## Si dangling bond backed by two C and one N near the nitrided SiO$_2$/4H-SiC(11$\bar{2}$0) interface, 0.6 Å into the 4H-SiC from interface 2, total charge 0, reaction: Si• + H2 → Si-H + H
HSE06 hybrid DFT results
remark: one path at one site in one model; the end was held apart, and is no minimum; this method missed its lab check
energy of the final state relative to the neutral dangling bond alone and H2 in the gas: 0.93 eV

## an N dangling bond (backed by two Si) near the interface of Si3N4 on the polar faces of Al0.25Ga0.75N, 3.3 Å into the amorphous Si3N4 from interface 2, the N face, (000-1), of Al0.25Ga0.75N against Si3N4, total charge 0, reaction: N• + H2 → N-H + H
r2SCAN meta-GGA results
remark: one path at one site in one model; the released atom ends up bonded, not free; not checked against measurements
energy of the final state relative to the neutral dangling bond alone and H2 in the gas: -0.77 eV
reaction energy from separated reactants to separated products: 0.41 eV

## near-interface Si dangling bond with three O back-bonds at SiO$_2$/Si(110), 4.3 Å into the amorphous SiO2 from interface 2, total charge 0, reaction: Si• + H2 → Si-H + H
HSE06 hybrid DFT results
remark: one path at one site in one model; the products have a lower arrangement; this method missed its lab check
energy of the final state relative to the neutral dangling bond alone and H2 in the gas: 0.53 eV

## O3≡Si• dangling bond near the SiO$_2$/Si$_{0.75}$Ge$_{0.25}$(001) interface, with the Si$_{0.75}$Ge$_{0.25}$ pseudomorphically strained to Si, 3.6 Å into the amorphous SiO2 from interface 2, total charge 0, reaction: Si• + H2 → Si-H + H
r2SCAN+rVV10 results
remark: one path at one site in one model; the products have a lower arrangement; the same calculation in HSE06 missed its lab check
energy of the final state relative to the neutral dangling bond alone and H2 in the gas: 0.29 eV

## N dangling bond bonded to two Si and one Ga, close to the interface of Si$_3$N$_4$ on polar GaN faces, 1.1 Å into the amorphous Si3N4 from interface 1, the Ga face, (0001), of GaN against Si3N4, total charge 0, reaction: N• + H2 → N-H + H
r2SCAN meta-GGA results
remark: one path at one site in one model; the released atom ends up bonded, not free; the products have a lower arrangement; not checked against measurements
energy of the final state relative to the neutral dangling bond alone and H2 in the gas: 0.92 eV

## twofold-coordinated N with a dangling bond (bonded to two Si) near the Si$_3$N$_4$/Si(001) interface, 4.4 Å into the amorphous Si3N4 from interface 1, total charge 0, reaction: N• + H2 → N-H + H
LC-ωPBE results
remark: one path at one site in one model; the products have a lower arrangement; not checked against measurements
energy of the final state relative to the neutral dangling bond alone and H2 in the gas: -0.01 eV

## Si DB with three Si nearest neighbours near the interface of Si(001)/SiO$_2$/HfO$_2$, 0.6 Å into the Si from interface 4, the lower (001) face of Si against SiO2, total charge 0, reaction: Si• + H2 → Si-H + H
RPBE results
remark: one path at one site in one model; the released atom ends up bonded, not free; an end point may not be fully relaxed; the path dips below its end; the same calculation in HSE06 missed its lab check
energy of the final state relative to the neutral dangling bond alone and H2 in the gas: 0.92 eV